| Formula | System | Method | Remark | Transition-state energy referenced to the reactants at infinite separation [eV] |
|---|---|---|---|---|
| hydroxylated rutile SnO₂ (110) slab with 4.7 terminal OH/nm² and 4.7 bridging OH/nm² | reaction O-H* + HfCp(NMe2)3 → O-Hf(NMe2)3* + CpH (with further changes of bonds; HfCp(NMe2)3 = (cyclopentadienyl)tris(dimethylamido)hafnium), 1.29 nm² surface unit cell | optB88-vdW//r²SCAN+rVV10 | r2SCAN+rVV10 missed its lab check on barriers; a higher saddle may lie on the way; a lower path may exist; sensitive to the slab's thickness | -0.17 |